Computed values

1. Co17Al15 (space group P4/mmm, No. 123): r2SCAN largest local moment 2.18 μ_B, magnetization 0.00 T, absolute DOS spin polarization at E_F 0.00 %, energy of the lowest non-ferromagnetic order relative to the ferromagnetic state -5 meV per magnetic atom